DFT results

When P at the Σ7 (321)[-111] symmetric tilt grain boundary in fcc Ir (1.21 solute atoms per nm²) is calculated with DFT (r2SCAN) (remark: this method missed its lab check), the min. E_seg, E(most stable segregation site) − E(most stable site in bulk Ir) is -2.00 eV.